First-principles data

According to r²SCAN, S grain-boundary diffusion in the Σ = 11 (113)[1-10] symmetric tilt GB of FCC Rh (remark: this method missed its lab check) has a segregation energy from its most stable site in bulk Rh (negative if bound) of -0.64 eV.